Calculated properties

At the DFT (PBEsol) level, Ge at the Σ11 (113)[1-10] symmetric tilt grain boundary of fcc Cu (1 solute atom per 0.85 nm²) (remark: only its sign in r2SCAN was checked against measurements) shows a Rice-Wang change in cleavage work per impurity atom (negative when embrittling), impurity at its minimum-energy site on either cleaved surface of -0.73 eV.

According to PBE0-D3(BJ)/SMD//B3LYP-D4, the aqueous reaction HOOCCOOH + Zr(OH)3(OZr(OH)3) → Zr(OH)3(OC(O)(C(O)(OH))) + Zr(OH)4 (undissociated molecules at 1 mol/L in pure water, no explicit solvent) (remark: checked against only a few measurements) has a Gibbs free energy of reaction at 25 °C of -4.2 kJ mol⁻¹.

At the DFT (PBEsol) level, the band of the O-H stretch of OH bonded to Hf and Si (one mode per cell) at the reacting site after the step O-Hf(NEtMe)(OH)2* + H2O → O-Hf(OH)3* + HNEtMe (earlier: Hf(NEtMe)4 binds at O-H and loses NEtMe as HNEtMe, then H2O replaces the grafted group's NEtMe with OH, releasing HNEtMe (twice)) on α-cristobalite SiO2(101) with 4.9 single silanols per nm² (1.6 nm² cell) (remark: such values missed their lab check in r2SCAN+rVV10; the product may have lower forms) shows a harmonic vibrational frequency of 3543 cm-1.

At the HSE06 on r²SCAN geometries level, an O atom (bonded to 2 In and 2 Ga; 3.49 Å from the defect) at interstitial H (charge +1; as a hydroxyl; nearest metals Ga at 2.6 Å, Ga at 2.6 Å, Ga at 2.7 Å, Ga at 3.1 Å and In at 3.3 Å) in indium gallium oxide (amorphous, 1 In per 2 Ga) (remark: such values missed their lab check; a learned potential made the glass; includes a lasting rearrangement of the glass) shows a C_Q (e²qQ/h) of ¹⁷O of 3.42 MHz.

According to r²SCAN on HSE06 geometries, the Al_{Ti}–Mg_{Ti} pair in rutile (O2Ti) (charge 0, spin 1/2, about C1 symmetry, nucleus: O with 1 O at 1.33 Å, 1 Al at 1.94 Å, 1 Mg at 2.29 Å and 1 Ti at 2.63 Å, 1.33 Å from the atom with the most spin) (remark: a lower, rearranged state exists; the sign means little, as η is near 1) has a nuclear quadrupole coupling constant of ¹⁷O of -15.2 MHz.

At the r²SCAN+rVV10 level, the reaction Si-O + CH3OH → Si-OCH3 + H-O of one molecule with one Si-O bond in Si32C16O48H32 supercell representing OSG (SiCOH) with one CH2 bridge per three oxygen bridges (one site picked for a low-lying TS, d(Si–O) = 1.64 Å, ∠Si–O–Si = 131°, attacked Si bound to 3 O + 1 C, leaving O to 2 Si) (remark: the glass is a bond-switching model) shows a calculated gamma-point energy gap of the simulation cell before exposure to the molecule of 5.43 eV, a calculated Γ-point band gap of the supercell in the pre-reaction complex of 5.36 eV and a calculated product-state energy gap of the cell at the Gamma point of 5.47 eV.

At the RPBE on rescaled r²SCAN geometries level, a freestanding (010) thin film (t = 1.58 nm) of Si2Ti [Cmcm, No. 63] (slab of 11 atomic layers cleaved to leave Si 1.99 Å above the underlying Ti plane on each face) (remark: this method missed its lab check on elements' work functions) shows a work function of 5.07 eV.

At the DFT (PBEsol) level, the band of the Al-O stretch of OH bonded to two Al (5 modes per cell) at the reacting site before the step O-H* + O-HfCl3* → (O)2HfCl2* + HCl (earlier: HfCl4 binds at O-H and loses Cl as HCl) on (0001)-oriented α-Al2O3 with a hydroxylated surface (15.3 bridging OH sites/nm²) (in-plane cell area of 1.4 nm²) (remark: not checked against measurements; less sure, as it couples to atoms that were held) shows an IIR per cell (E ⊥ surface) of 18 km/mol.

At the r²SCAN with a full core hole level, an O atom (neighbours Ga at 1.77 Å (which has 4 O), Zn at 1.93 Å (4 O), Zn at 2.06 Å (4 O)) in gallium zinc oxide (amorphous, 1 Ga per 1 Zn) (non-defective cell, melt-quench realization 2, spectrum broadened by 1 eV, photon energies calibrated using the experimental ZnO peak) (remark: such values missed their lab check; a learned potential made the glass) shows an O K-edge XANES onset energy at σ = 0.25 Mb of 531.81 eV, an O K-edge XAS centroid (528–548 eV) of 538.75 eV, a location of the 1st of 5 maxima in the O K-edge absorption cross-section of 534.0 eV, an energy of the 2nd of 5 maxima in the oxygen K-edge X-ray absorption spectrum of 535.6 eV, an O K-edge absorption peak energy (3rd of 5 peaks) of 536.9 eV and an O K-edge XANES peak energy (peak 4 of 5) of 539.1 eV.

According to RPBE, a single Ir adatom at a B step (with a triangular microfacet) of fcc Co(111) (remark: the same calculation in r2SCAN+rVV10 missed its lab check on metal adatoms; the adatom is metastable, as it's lower once it enters or rearranges the surface) has an E_ads at the step foot (vs. free atom, negative = bound) of -5.771 eV.

According to r²SCAN with HSE06 band edges, Ru on In's site in InAl3P4 [P-43m] (an ordered alloy, in the growth that favours it most, with chemical potentials relative to the elements of -0.72 eV for Ru and -0.09 eV for In) (remark: not checked against measurements) has an E_f(q = +3, EF = E_VBM) of 2.34 eV, an E_f(q = +2, EF = E_VBM) of 1.72 eV, an E_f(q = +1, EF = E_VBM) of 1.42 eV, an E_f(q = 0, EF = E_VBM) of 2.62 eV, an E_f(q = -1, EF = E_VBM) of 4.44 eV and an E_f(q = -2, EF = E_VBM) of 6.70 eV.

According to r2SCAN meta-GGA, La on Hf's site next to a vacancy of O in monoclinic HfO2 [P21/c] (in its lowest form at each charge) (remark: the supercell may bias an open shell's anisotropy; not checked against measurements) has a minimum principal component of the elastic dipole tensor for q = 0 (positive = expansive) of 3.7 eV, a middle principal value of the elastic dipole tensor Pij at q = 0 (positive = expands the crystal) of 12.5 eV and a maximum eigenvalue of the elastic dipole tensor Pij for q = 0 (positive = expansive) of 17.2 eV.

At the r2SCAN meta-GGA level, Zn at the Σ7 (0001) twist grain boundary in hcp Ru (Ru substitutional site, 1.1 Å off the boundary plane, 1 solute/1.33 nm²) (remark: this method missed its lab check) shows a solute segregation energy, referenced to a substitutional site in bulk Ru (negative values favour segregation) of -0.56 eV.

According to rev-vdW-DF2 with HSE06 band edges, Li_{i} in ordered In0.5Al0.5P [P-4m2, No. 115] (chemical potentials referenced to the elemental phases) (remark: a lower state may be missing; not checked against measurements) has a defect formation energy at mid-gap of -0.43 eV and a favored charge state for the Fermi level at the gap center of 1 e.

According to rev-vdW-DF2, solid In2(C6H12NO)2(Me)4 (C6H12NO has SMILES CC([O-])=NC(C)(C)C) (molecular crystal, space group P-1, hypothetical packing copied from the Al analogue) (remark: this method missed its lab check on differences between like compounds; melting and decomposition are ignored; this method overstates metal-organics' vapor pressures, on average over tenfold; this functional's sublimation energies depend on the pseudopotentials) has a log10 of the vapor pressure in Pa at 25 °C of -0.4.

According to r2SCAN meta-GGA, layered hexagonal phase of ZnO with a cobalt cation fraction of 16.7%, constrained to stay flat (zero pressure, one Zn40Co8O48 SQS) (remark: not checked against measurements) has a lattice constant a of 3.423 Å and a unit-cell edge c of 4.452 Å.